Crystal & Symmetry & System & Theory & Result \\
\hline
TiMoSe2Te2 & P3m1 & I substituting for Te (next to 3 Mo), 12.5% I & SCAN & DOS within ~0.4 eV of E$_{F}$ 0.499 states/eV per atom \\
HfZr$_{2}$Ni$_{4}$Ge$_{2}$Si$_{2}$ & Immm & - & PET-OMat-S (machine-learned potential) & E$_{f}$ -0.8 eV atom⁻¹ \\
Ba$_{2}$IrPdIn$_{4}$(010) surface & Amm2 & 9.0 Å slab & PBEsol & WF 3.4 eV \\
Mg$_{2}$CdZn$_{2}$Se$_{5}$(100) surface & I$\bar{4}$m2 & 8.2 Å slab & r²SCAN & conduction band minimum below the vacuum level 3.7 eV \\